crystal  space group  system  functional  remark  result
Ta2WGe6  C222, orthorhombic  -  DFT (PBEsol)  -  electronic density of states near the Fermi level (within about 0.2 eV) 0.307 states/eV per atom; isotropic shear modulus μ (Hill approximation) 119.5 GPa; aggregate Young's modulus Y (VRH) 291.3 GPa; ν (Hill average) 0.219; aggregate compressional wave velocity VP 5.336 km s⁻¹; S-wave velocity of the polycrystalline material 3.200 km s⁻¹
LaInAl  P-6m2, hexagonal  (11-20)-oriented surface, 11.9 Å thick film  vdW-DF3-opt1  -  electron work function 4.0 eV
TlGeSbBr6  P312  neutral Br interstitial, 27-atom cell, from the pure elements  r²SCAN+D3(BJ)  -  defect formation enthalpy ΔHf 0.5 eV
ordered ZnSi0.5Ge0.5P2  I-4, tetragonal  -  HSE12s  -  aggregate compressional wave velocity VP 6.608 km s⁻¹; S-wave velocity of the polycrystalline material 3.879 km s⁻¹; Debye temperature (elastic) 474.7 K
Sc6Au5Ga  Cmmm, orthorhombic  (010)-oriented surface, 14.3 Å thick film  HISS  doubtful  electronic density of states near the Fermi level (within about 0.2 eV) 0.376 states/eV per atom
AuAgF6  P312, trigonal  -  PBEsol+D3  -  computed max. energy gap near EF 0.341 eV; computed energy of the lowest unoccupied state relative to the highest occupied state 0.341 eV
A15 Nb3Pt  -  tungsten substituting for platinum (W_Pt), 1 out of 8  rev-vdW-DF2  doubtful: it includes the strain energy of another functional's geometry  energy of substitution 1.2 eV
MgAu7Al2  I4/mmm  -  PET-MAD-S 1.6 (machine-learned potential)  -  isotropic shear modulus μ (Hill approximation) 16.69 GPa; aggregate Young's modulus Y (VRH) 47.51 GPa; ν (Hill average) 0.423; aggregate compressional wave velocity VP 3.066 km s⁻¹; S-wave velocity of the polycrystalline material 1.120 km s⁻¹; Debye temperature (elastic) 144.0 K
NiPo  P63/mmc  (10-10) surface, 7.2 Å film  v2-sregTM  doubtful  electronic density of states near the Fermi level (within about 0.2 eV) 0.712 states/eV per atom
VIrAl2  Fm-3m, cubic  (110)-oriented surface, 8.5 Å thick film  HLE17  -  net magnetic moment μ 0.8 Bohr magnetons per atom
Mn3Fe3Ni  R3m, rhombohedral  neutral manganese antisite on the nickel site (Mn_Ni), 28-atom supercell  r2SCAN meta-GGA  doubtful: the cell may not be fully relaxed  average nearest-neighbor outward relaxation at the defect site 0.020 Å; largest displacement of a host atom 0.313 Å
ordered Hf1.5Ti0.5Pd  P4mm, tetragonal  -  MACE-MPA-0 (machine-learned potential)  -  isotropic shear modulus μ (Hill approximation) 51.03 GPa; aggregate Young's modulus Y (VRH) 136.6 GPa; c11 207.2 GPa; c12 85.13 GPa; c13 126.4 GPa; c33 180.5 GPa
YHI2  R3m, rhombohedral  -  r²SCAN+D3(BJ)  -  c33 30.04 GPa; c44 6.65 GPa; ν (Hill average) 0.242
YGe  Pnma  (100) surface, 15.8 Å film  HSEsol  -  electron work function 2.3 eV
Ca3FeN3  Cmcm, orthorhombic  (010)-oriented surface, 9.9 Å thick film  HSE06 hybrid DFT  -  ionization energy 2.7 eV
primitive tetragonal YRh4B4  -  aluminum substituting for boron (Al_B), 1 out of 16  r2SCAN meta-GGA  -  unit cell dimension a 5.357 Å; lattice parameter c 7.455 Å; avg. dopant–NN distance 2.153 Å; relative change in volume per atom 2.308 %
Ga3Al2N2As3  Cm  neutral As interstitial, 40-atom cell  DFT-LDA  -  M_tot per cell 0.930 Bohr magnetons; max. atomic spin moment ms 0.379 Bohr magnetons
ZrNbGa  P4/nmm, tetragonal  (100)-oriented surface, 9.6 Å thick film  DFT (PBEsol)  -  computed E_gap 0.0 eV
In2Ga5P2As5  P1  Ge substituting for In (next to 4 As), 1 in 4  WC  doubtful: it includes the strain energy of another functional's geometry  energy of substitution 0.9 eV
AgZnAsO4  I-4, tetragonal  (100)-oriented surface, 12.4 Å thick film  MACE-MPA-0+D3(BJ) (machine-learned potential)  -  specific surface energy 0.8 J/m²
LaSeO3F  P21/m, monoclinic  (010)-oriented surface, 3.7 Å thick film  r2SCAN meta-GGA  -  specific surface energy 0.5 J/m²
In4GaNAs4  I-4, tetragonal  (100)-oriented surface, 4.5 Å thick film  r2SCAN meta-GGA  -  mean NN distance 2.459 Å; film thickness (nucleus to nucleus) 3.700 Å; minimum distance between any two atoms 2.213 Å
ZrSHCl  R3m, rhombohedral  two-dimensional crystal, 1 layer thick  HSE06+D3  -  CBM effective mass 2.01 mₑ
BeHg3S4  P-43m, cubic  -  revTPSS  -  CBM effective mass 0.09 mₑ